Calculated properties

wurtzite CdSe(10-10) surface [P6_3mc], 14.9 Å thick film
functional: PBEsol
EA: 4.7 eV
measured: CdSe (P63mc): electron affinity 4.95 eV (approximate value)

Ba2CaMoO6 [Fm-3m], (110) surface, 5.9 Å film
functional: PW91
EA: 2.0 eV